First-principles data

r²SCAN gives Ba₂UNiO₆ (Fm3̄m, #225) a largest local magnetic moment (spin contribution) of 1.629 μ_B.

SCAN0 gives NiAg₂Mn₂O₆ (R3, #146) a largest local magnetic moment (spin contribution) of 2.981 μ_B.

LDA gives C₁₄H₂₄N₂NiO₁₅P₄ (C2/c, #15) (+1% biaxial strain in the (001) plane) a largest local magnetic moment (spin contribution) of 1.532 μ_B.

r²SCAN+rVV10 predicts that Rb₂MnBr₄ (I4/mmm, #139) (remark: not the ground state) has a largest local magnetic moment (spin contribution) of 4.605 μ_B.

rMS-RPBEl gives InCoGaF6 (C2) a largest local magnetic moment (spin contribution) of 2.755 μ_B.

HSE06 predicts that BaNi₃O₄ (Cmmm, #65) (remark: not the ground state) has a largest local magnetic moment (spin contribution) of 1.618 μ_B.

r²SCAN gives K₆Fe₂O₅ (Cm, #8) a largest local magnetic moment (spin contribution) of 3.450 μ_B.

PBE+U gives Y2NiO4 (Cmce) a largest local magnetic moment (spin contribution) of 1.720 μ_B.